## In5Ga2AlN8 (P3m1), O substituting for N (site 2 of 8), 1 in 24
HSE06 results
calculated max. energy gap near E$_{F}$: 0.491 eV
calculated E$_{LUMO}$ − E$_{HOMO}$: 0.000 eV

## orthorhombic Sc$_{5}$PtPd$_{2}$ (Fmmm)
PBEsol results
remark: doubtful: it relaxed to a cell whose proportions differ from the given one's by over 8%
near-Fermi-level density of states (DOS, window half-width ≈ 0.4 eV): 1.155 states/eV per atom

## CuC2NH2Br, sheet
HSE06 results
calculated max. energy gap near E$_{F}$: 1.875 eV
calculated E$_{LUMO}$ − E$_{HOMO}$: 1.875 eV

## GaSnTe (R-3m)
r2SCAN+rVV10 results
near-Fermi-level density of states (DOS, window half-width ≈ 0.2 eV): 0.070 states/eV per atom

## Ti5Nb3C4 (Cm), neutral Ti vacancy (site 3 of 4), 24-atom cell
r2SCAN results
mean outward displacement of first-shell atoms from the defect site: 0.037 Å
largest displacement of a host atom: 0.094 Å

## TiZn6 (R-3m), (0001) surface, 13.8 Å film
HSE06 results
near-Fermi-level density of states (DOS, window half-width ≈ 0.2 eV): 0.383 states/eV per atom

## monoclinic CaPtGe (P2$_{1}$/c)
PET-OMAD-S (machine-learned potential) results
shear modulus (VRH average): 30.84 GPa
isotropic Young's modulus in the Voigt–Reuss–Hill (VRH) scheme: 79.98 GPa
Poisson's ratio ν$_{H}$ in the Hill approximation: 0.296
polycrystalline P-wave velocity: 3.542 km/s
speed of sound (shear waves, polycrystal): 1.905 km/s
Debye temperature Θ$_{D}$ from the average sound velocity: 233.1 K

## orthorhombic Ta$_{2}$Nb$_{2}$Ir$_{5}$ (Immm)
r2SCAN+SOC results
remark: doubtful: it includes the strain energy of another functional's geometry
formation energy from the elements: -0.60 eV per atom

## CdZn4S2Te3 (R3m)
r2SCAN+D3(BJ)+SOC results
remark: doubtful: it includes the strain energy of another functional's geometry
formation energy from the elements: -0.65 eV per atom

## hexagonal SrGaSi (P-6m2)
PBEsol results
formation energy from the elements: -0.51 eV per atom

## hexagonal HfMoNi$_{6}$ (P-6m2), point defect Mn$_{Ni}$ (site 1 of 2), 1 in 18
SevenNet-0 (machine-learned potential) results
substitutional energy: 0.60 eV

## orthorhombic ZrRh$_{2}$ (100) surface (Pnma), 8.3 Å film
HSEsol results
calculated energy gap: 0.00 eV

## tetragonal CaPdRuGe$_{2}$ (I-4m2), neutral point defect V$_{Ca}$, 25-atom cell
SOGGA results
near-Fermi-level density of states (DOS, window half-width ≈ 0.4 eV): 0.439 states/eV per atom

## monoclinic FeNiSe$_{4}$ (C2/m)
rVV10 results
formation energy from the elements: -0.24 eV per atom

## trigonal Ba$_{3}$Fe$_{2}$AlO$_{9}$ (P-3m1)
r2SCAN results
cell parameter a: 5.533 Å
c-axis length: 6.780 Å

## tetragonal Ag$_{2}$GaBS$_{4}$ (100) surface (I-4), 11.0 Å film
HSE06 results
specific surface energy: 0.67 J/m²

## orthorhombic VW$_{5}$Mo$_{6}$ (001) surface (Immm), 6.6 Å film
PBEsol results
work function φ: 4.88 eV

## monoclinic Ir$_{2}$Pt$_{2}$Ni (C2/m)
PBEsol results
near-Fermi-level density of states (DOS, window half-width ≈ 0.4 eV): 1.411 states/eV per atom
spin polarisation near the Fermi level: -4.28 %
largest local spin magnetic moment μ$_{spin}$: 0.211 Bohr magnetons
alloy formation enthalpy from the R-3m parent compounds Ir$_{4}$Ni and Pt$_{4}$Ni: 71.34 meV/atom

## monoclinic V$_{5}$Pd$_{7}$ (C2/m)
r2SCAN results
shortest interatomic distance: 2.589 Å

## monoclinic V$_{2}$CrS$_{6}$ (C2/m), two-dimensional crystal, 2 layers
HSE06+D3(BJ) results
remark: doubtful: the cells may differ in a second way, such as a distortion that only some of them made, so their differences needn't come from the stated change
total magnetic moment per atom: 0.45 μB per atom

## monoclinic Cd$_{2}$Si$_{2}$P$_{3}$As (C2)
PBEsol results
formation energy from the elements: -0.18 eV per atom

## tetragonal Ir$_{3}$Pt (P4/mmm)
r2SCAN results
cell parameter a: 2.729 Å
c-axis length: 7.771 Å

## orthorhombic Ba$_{2}$GaSi$_{3}$ (Fmmm), neutral point defect V$_{Ga}$, 24-atom cell, from the pure elements
PET-OMat-S (machine-learned potential) results
formation energy: 0.71 eV

## orthorhombic Y$_{2}$HfO$_{5}$ (001) surface (Cmcm), 16.1 Å film
PBEsol results
specific surface energy: 1.38 J/m²